Computed values

PET-MAD-S 1.6 (machine-learned potential) gives YSc5N6 (Pmmm) ((001)-plane biaxial strain: +1.6%, cell clamped out of plane) an energy relative to the unstrained structure of 8.513 meV per atom and a direction-averaged in-plane stress σip (positive for tension) of 6.916 GPa.
r²SCAN predicts that Ba3P (P63/mcm) (at 4 GPa) has a V/N of 37.6 Å3/atom.
GGA-PBEsol gives Ti2CoPtSi2 (P21/m) (+1.2% uniaxial strain along [100]) a unit-cell edge length a of 6.260 Å, a b of 3.695 Å, a lattice parameter c of 7.075 Å, a D_calc of 8.237 g/cm3, a mean NN distance of 2.385 Å and a d_min(Si–first shell) of 2.237 Å.
SevenNet-l3i5 (machine-learned potential) gives MgCu2O4 (I4_1/a) (at 3 GPa) a V/N of 9.8 Å3/atom.